MS2 gives trigonal Pb2SnI6 (P3m1) (+4.5% biaxial strain in the (0001) plane) a reciprocal of the direction-averaged inverse hole effective mass of 1.583 m0. AM05 gives cubic barium zirconate (+1.5% biaxial strain in the (001) plane) (remark: doubtful) a reciprocal of the direction-averaged inverse hole effective mass of 1.221 m0. r²SCAN gives orthorhombic KScTi2O6 (Amm2) (on the lattice of KScZr2O6) a reciprocal of the direction-averaged inverse hole effective mass of 1.793 m0. GFN1-xTB (tight binding) gives TiO2(B) (C2/m) (+1.5% biaxial strain in the (001) plane) (remark: doubtful) a reciprocal of the direction-averaged inverse hole effective mass of 3.311 m0. Experimentally, unstrained TiO2 (anatase, I41/amd) has a hole mass of 0.8 m_e (298 K). PBE+D2 predicts that cubic Li7AgO4 (P-43m) has a reciprocal of the direction-averaged inverse hole effective mass of 1.819 m0. GGA-PBEsol predicts that monoclinic ScCu2AlO4 (C2/m) (+1.5% biaxial strain in the (001) plane, other dimensions held) (remark: doubtful) has a reciprocal of the direction-averaged inverse hole effective mass of 5.210 m0 and a strain energy of 6.243 meV per atom. GGA-PBE gives tetragonal Ba2ZrTiO6 (P4mm) (-2% biaxial strain in the (001) plane) (remark: doubtful) a reciprocal of the direction-averaged inverse hole effective mass of 1.289 m0. LDA gives tetragonal InGa2N3 (I-4m2) (+2% uniaxial strain along [001], other dimensions held) a reciprocal of the direction-averaged inverse hole effective mass of 0.192 m0. GGA-PBE gives beta-sodium disulfide a reciprocal of the direction-averaged inverse hole effective mass of 0.944 m0. GGA-PBE gives monoclinic lutetium niobate (P21) (remark: doubtful) a reciprocal of the direction-averaged inverse hole effective mass of 2.073 m0. r²SCAN predicts that Sc5InN6 (P2/m) (+2.4% biaxial strain in the (001) plane) has a reciprocal of the direction-averaged inverse hole effective mass of 0.471 m0, a strain energy of 19.39 meV per atom and a ⟨σ∥⟩ (tension positive) of 10.73 GPa. GGA-PBEsol gives tetragonal CsInCl4 (P42/nmc) (at 8 GPa) (remark: doubtful) a reciprocal of the direction-averaged inverse hole effective mass of 1.032 m0. LDA predicts that orthorhombic MgGaScO4 (Imma) (on the lattice of MgGaAlO4) has a reciprocal of the direction-averaged inverse hole effective mass of 1.108 m0. GGA-PBE gives a sheet of PtSe2 (+2.4% uniaxial strain in its plane, at right angles to a shortest lattice vector) (remark: doubtful) a reciprocal of the direction-averaged inverse hole effective mass of 0.700 m0. LDA predicts that orthorhombic ordered Hf0.5Zr0.5O2 (Pmmn) (+1% uniaxial strain along [100], other dimensions held) (remark: doubtful) has a reciprocal of the direction-averaged inverse hole effective mass of 1.769 m0. GGA-PBE predicts that triclinic BiSbAs2O10 (P-1) (-2% biaxial strain in the (100) plane) has a reciprocal of the direction-averaged inverse hole effective mass of 2.307 m0, a strain energy of 5.414 meV per atom and a ⟨σ∥⟩ (tension positive) of -2.688 GPa. GGA-PBEsol predicts that monoclinic SnGeSiN4 (Cm) (+1% biaxial strain in the (001) plane) has a reciprocal of the direction-averaged inverse hole effective mass of 0.660 m0, a strain energy of 3.308 meV per atom and a ⟨σ∥⟩ (tension positive) of 5.213 GPa. GGA-PBE predicts that tetragonal PZT 50/50 (P4/mmm) (remark: doubtful) has a reciprocal of the direction-averaged inverse hole effective mass of 0.470 m0. GGA-PBEsol gives monoclinic ordered Ge0.5Si0.5O2 (P21) (at 12 GPa) a reciprocal of the direction-averaged inverse hole effective mass of 1.587 m0. optB86b-vdW gives monoclinic aluminum niobate (+1.5% biaxial strain in the (100) plane) (remark: doubtful) a reciprocal of the direction-averaged inverse hole effective mass of 3.175 m0. GGA-PBE predicts that tetragonal Li4AgBr5 (I4/mmm) has a reciprocal of the direction-averaged inverse hole effective mass of 0.519 m0. GGA-PBEsol gives hexagonal Na2Be3S4 (P-6m2) (remark: doubtful) a reciprocal of the direction-averaged inverse hole effective mass of 0.717 m0. r²SCAN predicts that monoclinic Sc2GaBiO6 (Cm) (remark: doubtful) has a reciprocal of the direction-averaged inverse hole effective mass of 1.646 m0. r²SCAN predicts that trigonal AlBP2 (P3m1) has a reciprocal of the direction-averaged inverse hole effective mass of 0.430 m0. RPBE gives rhombohedral Li7VO6 (R3) a reciprocal of the direction-averaged inverse hole effective mass of 1.109 m0. LDA gives rhombohedral CuSbF4 (R-3m) (remark: doubtful) a reciprocal of the direction-averaged inverse hole effective mass of 5.104 m0. GGA-PBEsol gives tetragonal ordered Hf0.25Zr0.75O2 (P-42m) (-3% biaxial strain in the (110) plane) (remark: doubtful) a reciprocal of the direction-averaged inverse hole effective mass of 1.572 m0. RPBE gives trigonal In2GaAl3N6 (P31m) a reciprocal of the direction-averaged inverse hole effective mass of 0.491 m0. GGA-PBE predicts that Li6SiCrO8 (Pm) (remark: doubtful) has a reciprocal of the direction-averaged inverse hole effective mass of 6.088 m0. rVV10 predicts that hexagonal AlB5As6 (P-62m) has a reciprocal of the direction-averaged inverse hole effective mass of 0.544 m0. LDA predicts that orthorhombic antimony sulfobromide (Pnma) (-1.2% biaxial strain in the (100) plane) has a reciprocal of the direction-averaged inverse hole effective mass of 0.501 m0, a strain energy of 1.452 meV per atom and a ⟨σ∥⟩ (tension positive) of -0.853 GPa. r²SCAN predicts that BN (P63/mmc) (+3.6% biaxial strain in the (0001) plane, other dimensions held) (remark: doubtful) has a reciprocal of the direction-averaged inverse hole effective mass of 1.320 m0.